compound, space group, case, theory, remark, result
CaSrPCl, "P3m1, #156", -, r2SCAN, -, "lowest optical-branch frequency at the BZ center (negative for an imaginary mode) 104.0 1/cm; Tr(κL)/3 at 300 K 5.169 W/(m K); lattice thermal conductivity κ⊥ (normal to c) at 300 K 6.208 W/(m K); κL along the c axis at 300 K 3.090 W/(m K); mean phonon thermal conductivity κph at 300 K, excluding phonon-isotope scattering 5.222 W/(m K)"
Zr2HfN, P63/mmc, -, r²SCAN+D3(BJ)-ATM, -, atomic volume 17.7 Å3/atom
CrZr2N, "R-3m, #166", -, SevenNet-0 (machine-learned potential), -, C44 20.12 GPa; ν_VRH 0.353; polycrystalline longitudinal elastic wave velocity vl 4.843 km s⁻¹; polycrystalline transverse sound velocity 2.311 km s⁻¹; Debye temperature from elastic constants 305.1 K
AlTa3C2, "P63/mmc, #194", "+1.5% uniaxial strain along [1-100], other dimensions held", r2SCAN, -, lowest optical-branch frequency at the BZ center (negative for an imaginary mode) 49.07 1/cm
TiCu4Te4, "I-42m, #121", -, r2SCAN, -, εs 12.7
SnVTi2, "P4/mmm, #123", on the lattice of Ti2TaSn, HSE06, -, computed VBM–CBM gap 0.00 eV
Cd2YPO6, "R-3, #148", -, SevenNet-0 (machine-learned potential), -, bulk modulus K 162 GPa
NiPd2V, "P4/mmm, #123", on the lattice of VPd2Au, HSE06, -, lowest optical-branch frequency at the BZ center (negative for an imaginary mode) 80.69 1/cm
SrTl2O2, R-3m, -, r²SCAN+D3(BJ), doubtful: two programs disagree under rev-vdW-DF2, κL along the c axis at 300 K 0.778 W/(m K)
Ir3PtSc4, "I4/mmm, #139", -, r2SCAN, -, D_calc 11.72 g cm⁻³; mean NN distance 2.789 Å; unit-cell parameter a 4.485 Å; c lattice constant 13.40 Å; average of the 8 shortest interatomic distances from the Pt site 2.809 Å
Pd5SiAs, "P4/mmm, #123", -, PBEsol, -, formation energy -0.44 eV/atom
Zn2La2AsSbO2, "P4mm, #99", -, PBEsol, -, lowest optical-branch frequency at the BZ center (negative for an imaginary mode) 56.04 1/cm